Task: estimate the DFT-LDA result for AuZnP3 (space group C2/m) (+3% uniaxial strain parallel to [100]).
Answer: density of states N(E) averaged over approximately EF ± 0.2 eV 0.232 states/eV per atom